Calculated properties

[MACE-MPA-0 (machine-learned potential)] HfZr7O4 (Cm): volume = 16.2 Å³/atom
[PBEsol] rhombohedral Mn2Fe4Ni (R-3m), (11-20) surface plane, 3.6 Å film (remark: doubtful): specific surface energy = 3.03 J m-2
[optPBE-vdW] monoclinic ordered Hf0.5Zr0.5Pt8 (C2/m): calculated bandgap = 0.00 eV
[MACE-MPA-0 (machine-learned potential)] V7Pt (I4/mmm), (100) surface, 10.5 Å film: specific surface energy = 2.35 J m-2
[PBEsol] monoclinic PdPtCu2O4 (P2/m): average DOS within approximately ±0.4 eV of the Fermi level = 0.775 states/eV per atom, enthalpy of mixing ΔH_mix from the R-3m end members PtCuO2 and PdCuO2 = -2.386 meV per atom
[HSE06] chromium gallium carbide MAX phase, B_{C}, 25% B: average DOS within approximately ±0.4 eV of the Fermi level = 0.245 states/eV per atom, spin polarisation of the electronic states near the Fermi level = 19.54 %, net spin magnetisation per cell = 20.08 μ_B, max. atomic spin moment ms = 2.800 μ_B
[AM05] orthorhombic Pb3SnSSe3 (Amm2), neutral v_{Sn}, 32-atom cell (remark: doubtful: the cells may differ in a second way, such as a distortion that only some of them made, so their differences needn't come from the stated change): calculated energy gap between occupied and unoccupied states = 0.152 eV
[PET-OMat-S (machine-learned potential)] rock-salt CdS (Fm-3m): Voigt–Reuss–Hill shear modulus = 32.75 GPa, E_VRH = 84.30 GPa, second-order elastic constant C11 = 109.2 GPa, second-order elastic constant C12 = 44.04 GPa, second-order elastic constant C13 = 44.71 GPa, second-order elastic constant C33 = 108.4 GPa; vs measured: CdS (P63mc): shear modulus 15 GPa, Young's modulus 41 GPa (polycrystal, 298 K)
[r²SCAN+SOC] tetragonal FeCoPd2P2 (P-4m2), Sb_{P}, 1 in 8: average DOS within approximately ±0.4 eV of the Fermi level = 0.581 states/eV per atom
[WC] monoclinic Cs2SrZn2S4 (C2/m), (110) surface plane, 11.8 Å film: VBM depth below vacuum = 4.70 eV
[r²SCAN+rVV10] rhombohedral CrSb3S8 (R-3m): average DOS within approximately ±0.4 eV of the Fermi level = 0.297 states/eV per atom, spin polarisation of the electronic states near the Fermi level = -10.90 %, max. atomic spin moment ms = 2.695 μ_B
[r2SCAN] tetragonal IrNi2 (I4/mmm), (001) surface plane, 10.3 Å film: work function Φ = 4.85 eV